* Zn4Ir (C2/m, #12): the learned potential PET-MAD, at its own relaxed structure and not DFT's V_0 (MLIP-relaxed structure) 14.17 A^3/atom, E_f (MLIP energies, MLIP-relaxed geometries) -0.204 eV/atom, formation energy with respect to competing phases, with relaxations and energies from the same ML interatomic potential 75 meV atom⁻¹
* Ni7Fe2Si3O16 (R3m): r2SCAN meta-GGA magnetic moment per atom 0.0 μB/atom
* Hf2Nb2Mn6GaAl (P3m1): r2SCAN meta-GGA B_0 97 GPa
* NiBBi (Pc, #7): r²SCAN+rVV10 magnetic moment per atom 0.0 μB/atom
* Ag4CdFe2SnO8 (P1): HSE06 hybrid DFT calculated energy gap 1.3 eV
* Au2RuO5 (Imma): r2SCAN meta-GGA heat of formation -0.5 eV/atom
* Pd8CoZrSc2 (P4/mmm, #123): r2SCAN meta-GGA (remark: the magnetic order is undecided) magnetic moment per atom 0.2 μB/atom
* CoMo6Ti (R-3m, #166): r2SCAN meta-GGA average volume per atom 15 A^3/atom
* InGdO2 (C2/m, #12): r2SCAN meta-GGA (remark: the magnetic order is undecided) max. atomic moment 6.85 μB
* AlGaCo (P4mm, #99): r2SCAN meta-GGA heat of formation -0.3 eV/atom
* Ag2CuO4Se (P-1, #2): r²SCAN+rVV10 density ρ 6.32 g cm⁻³, energy relative to competing phases 48 meV atom⁻¹, cohesive energy (E_coh) 3.67 eV/atom
* WBa2PN5 (Pm, #6): r2SCAN meta-GGA heat of formation -1.0 eV/atom
* Cu2HfO5 (Imm2): r2SCAN meta-GGA magnetic moment per atom 0.0 μB/atom
* PdRh2Si3 (P-62m, #189): r2SCAN meta-GGA density ρ 7.34 g cm⁻³, energy relative to competing phases 173 meV atom⁻¹, cohesive energy (E_coh) 5.41 eV/atom, DOS at the Fermi level 0.43 per eV per atom
* Zr3MnN5 (Cm, #8): r2SCAN meta-GGA max. atomic moment 3.19 μB, magnetization 0.00 T, energy of the lowest non-ferromagnetic order relative to the ferromagnetic state -2.2 meV per magnetic atom
* Mn4Al3Si5 (C2), double counting: fixed, bands: r2scan, kelvin: 600: r²SCAN+DMFT at 600 K with a fixed double counting, paramagnetic calculated paramagnetic-phase band gap from dynamical mean-field theory 0.0 eV, DMFT mass enhancement 1.45, Sommerfeld coefficient γ per formula unit from DMFT 35.5 mJ/(mol K²), maximum persistent local moment μ_loc (one Cartesian component, paramagnetic DMFT) 0.51 μB, largest unscreened (instantaneous) local moment along one axis within DMFT 1.87 μB
* Zn2Pt2Mn4C(112) (P4/mmm, #123): r2SCAN meta-GGA surface energy per unit area 1.6 J/m2
* Fe3BiO6 (R-3, #148): r²SCAN+U+rVV10 average volume per atom 12 A^3/atom
* ZnSi2O5 (Cccm, #66): r2SCAN meta-GGA heat of formation -2.7 eV/atom
* Mn7V8LiK16H48 (P-3m1, #164): r²SCAN+rVV10 heat of formation -0.3 eV/atom
* RuZnF7 (Cmmm, #65): r²SCAN+rVV10 (remark: the magnetic order is undecided) max. atomic moment 0.87 μB, magnetization 0.16 T, abs((N_↑ − N_↓)/(N_↑ + N_↓)) at E_F 54 %, energy of the lowest non-ferromagnetic order relative to the ferromagnetic state 1 meV per magnetic atom
* LiNi2Fe3O4(BO3)2 (Pbam): r²SCAN+U shear modulus G 74 GPa, E 192 GPa
* Cu3AsP (P-3m1, #164): r²SCAN+rVV10 average volume per atom 15 A^3/atom
* AuMn (P4/mmm, #123): r2SCAN meta-GGA density ρ 12.72 g cm⁻³, cohesive energy (E_coh) 3.67 eV/atom, DOS at the Fermi level 0.342 per eV per atom